At the DFT (r2SCAN) level, LaTi2O4 (Cmcm) shows a ΔEf of -3.18 eV/atom. According to DFT (r2SCAN), Co3S2 (R32) has a ΔEf of -0.16 eV/atom.